First-principles data

| formula | space group | case | method | result |
|---|---|---|---|---|
| trigonal AlSiTe3 | P-31m | carriers: electrons | a calculation of masses (PBEsol's bands fitted to HSE06's, with spin-orbit coupling) | least vertical distance from the electrons' band to the next, near its edge, in HSE06 0.07 eV |
| Zn2GeO4 | P4122 | carriers: electrons | HSE06 | least vertical distance from the electrons' band to the next, near its edge, in HSE06 2.79 eV; least vertical distance from the electrons' band to the next, near its edge, in HSE06, up to 5 eV 2.79 eV |
| monoclinic ordered Zr0.5Ti0.5S3 | Pm | carriers: electrons | a calculation of masses (PBEsol's bands fitted to HSE06's, without spin-orbit coupling) | least vertical distance from the electrons' band to the next, near its edge, in HSE06 0.43 eV; least vertical distance from the electrons' band to the next, near its edge, in HSE06, up to 5 eV 0.43 eV |
| tetragonal Cd2SbI | I-42d | carriers: electrons | a calculation of masses (PBEsol's bands fitted to HSE06's, with spin-orbit coupling) | least vertical distance from the electrons' band to the next, near its edge, in HSE06 1.60 eV |